SrBeSbH (space group P3m1), (11-20) surface, 12.6 Å film by r2SCAN meta-GGA -> E_surf 0.77 J/m^2
V3Ru (space group Fm-3m), (110) surface, 10.4 Å film by HSE06 hybrid DFT -> vacuum work function 4.77 eV
PtNi5Al6 (space group No. 65), neutral Ni vacancy (site 3 of 3), supercell size: 36 atoms, reference: pure elements by HSE06 hybrid DFT (remark: doubtful: it includes the strain energy of another functional's geometry) -> E_form 0.96 eV
Sc4AsSe4 (space group No. 87) by r2SCAN meta-GGA -> D(E) averaged from about 0.4 eV below to about 0.4 eV above EF 0.332 states/eV per atom, Hill-averaged shear modulus GH 46.25 GPa, aggregate Young's modulus Y (VRH) 112.8 GPa, C11 138.9 GPa, C12 21.92 GPa, C13 29.97 GPa
La4RuGa2 (space group No. 1) by HSE06 hybrid DFT -> D(E) averaged from about 0.4 eV below to about 0.4 eV above EF 0.637 states/eV per atom
HgZn2S3 (space group No. 25) by HSE06 hybrid DFT -> E_form -0.72 eV atom⁻¹
V3Rh7 (space group No. 12) by SevenNet-l3i5 (machine-learned potential) (remark: doubtful: it relaxed to a cell whose proportions differ from the given one's by over 8%) -> E_form -0.38 eV atom⁻¹
Na2AcSbTe4 (space group No. 10), Bi-on-Te substitution (next to 2 Ac, 3 Na and 1 Sb), 1/16 substitution by HSE06 hybrid DFT -> theoretical energy gap between occupied and unoccupied states 0.000 eV
Nb10Ge7 (space group No. 162), (10-11) surface, t_film = 8.4 Å by MACE-MPA-0 (machine-learned potential) -> E_surf 1.67 J/m^2
Mg2Pb3S3Se2 (space group No. 160), (11-20) surface, t_film = 8.1 Å by MS2 (remark: doubtful: the cells may differ in a second way, such as a distortion that only some of them made, so their differences needn't come from the stated change) -> theoretical minimum vertical band gap 2.015 eV
Ti2MoGe2 (space group No. 127), (101) surface, t_film = 12.3 Å by r²SCAN+SOC -> vacuum work function 4.00 eV
Cu2HgSnSTe3 (space group No. 8), Cd-on-Hg substitution, 1/4 substitution by WC -> D(E) averaged from about 0.4 eV below to about 0.4 eV above EF 0.155 states/eV per atom
ordered Ga0.75Al0.25As0.25Sb0.75 (space group No. 1) by HSE06 hybrid DFT -> theoretical widest band gap in the vicinity of the Fermi level 0.488 eV, theoretical energy gap between occupied and unoccupied states 0.488 eV
AgIn3As2Se2 (space group P-4m2), neutral As vacancy, 32-atom cell by HSE06 hybrid DFT -> theoretical widest band gap in the vicinity of the Fermi level 0.486 eV, theoretical energy gap between occupied and unoccupied states 0.000 eV
Co6Pd (space group No. 166), Ir-on-Co substitution (site 1 of 3), with 16.7% iridium by DFT (PBEsol) -> cell parameter a 2.581 Å, lattice constant c 43.03 Å, average nearest-neighbor distance at the 12-coordinate dopant site 2.585 Å, change in cell volume per atom 6.036 %
Cs4LiAg3Ti2Te8 (space group No. 5) by DFT-LDA (remark: doubtful: it includes the strain energy of another functional's geometry) -> E_form -0.79 eV atom⁻¹